First-principles data

compound	space group	system	theory	remark	result
Zr₃PtCu₂Al₃	P31m	-	r2SCAN+SOC	-	density of states within about 0.4 eV of the Fermi level 0.490 states/eV per atom
La₂Pt₃InGa₄	C222	cadmium atom occupying a gallium lattice site (site 1 of 3), 1 of 12 replaced	DFT (PBEsol)	-	density of states within about 0.4 eV of the Fermi level 0.583 states/eV per atom
Ca₃Ti₅SbO₁₂	P1	distant pair	r2SCAN+D3(BJ)-ATM	-	density of states within about 0.4 eV of the Fermi level 0.347 states/eV per atom
Pt₇ZnCu	P312	-	hybrid DFT (HSE06)	-	density of states within about 0.4 eV of the Fermi level 0.594 states/eV per atom; shear modulus (Hill average) 78.84 GPa; Young's modulus (Hill average) 213.4 GPa; highest zone-centre vibration of the computed cell 204.6 cm⁻¹; energy of mixing from Pt7Cu2 and Pt7Zn2 in the P-31m structure -15.53 meV/atom; Poisson's ratio (Hill average) 0.353
Be12Ti	C2/m	neutral Be vacancy (10-fold site), 26-atom cell	DFT (PBEsol)	doubtful: it relaxed to a cell whose proportions differ from the given one's by over 8%	density of states within about 0.4 eV of the Fermi level 0.221 states/eV per atom
BaEuFe₂O₅	P4/mmm	neutral oxygen vacancy (site 2 of 2), calculated in a cell of 36 atoms	DFT (PBEsol)	not the ground state	density of states within about 0.4 eV of the Fermi level 1.115 states/eV per atom; spin polarisation near the Fermi level 39.59 %; net spin moment of the cell 52.92 μB; largest spin moment on one atom 6.307 μB
TaSnSe2	P63/mmc	neutral Ta vacancy, 32-atom cell	DFT (PBEsol)	-	density of states within about 0.4 eV of the Fermi level 0.462 states/eV per atom
Pa3As4	I-43d	Sb substituting for As, 1 in 16	hybrid DFT (HSE06)	-	density of states within about 0.4 eV of the Fermi level 0.998 states/eV per atom
Sc₃P₂	Pnma	arsenic atom occupying a phosphorus lattice site (8-fold site), 6.25% As substitution	MS-PBEl	-	density of states within about 0.4 eV of the Fermi level 0.672 states/eV per atom
Ag₂Cr₃TaS₈	R3̄m	neutral silver on the sulfur site (next to 1 Ag, 2 Cr and 1 Ta), calculated in a cell of 28 atoms	DFT (r2SCAN)	-	density of states within about 0.4 eV of the Fermi level 0.149 states/eV per atom; spin polarisation near the Fermi level -53.53 %; net spin moment of the cell 16.99 μB; largest spin moment on one atom 3.046 μB
Cu₂ZnGeS₂Te₂	Fmm2	indium atom occupying a germanium lattice site, 1 of 4 replaced	hybrid DFT (HSE06)	-	density of states within about 0.4 eV of the Fermi level 0.131 states/eV per atom
V4PdS8	I-4m2	-	BEEF-vdW	-	density of states within about 0.4 eV of the Fermi level 0.967 states/eV per atom
Nb₄SiC₂	Cmcm	neutral niobium vacancy (16-fold site), calculated in a cell of 42 atoms	DFT (PBEsol)	-	density of states within about 0.4 eV of the Fermi level 0.396 states/eV per atom
HfPd₁₄Al	P4/mmm	neutral palladium vacancy (site 5 of 5), calculated in a cell of 32 atoms	DFT-LDA	-	density of states within about 0.4 eV of the Fermi level 0.965 states/eV per atom
ordered Sc₃In₀.₂₅Al₀.₇₅	P4/mmm	-	DFT (PBEsol)	-	density of states within about 0.4 eV of the Fermi level 1.309 states/eV per atom
Co₂AuTe₄	I4₁/amd	neutral oxygen at an interstitial site, calculated in a cell of 28 atoms	HSE12s	-	density of states within about 0.4 eV of the Fermi level 0.249 states/eV per atom